First-principles data

HfSnS$_3$Se (Cm), -0.8% [010] uniaxial strain; LDA; DOS within ~0.2 eV of E$_F$ 0.176 states/eV per atom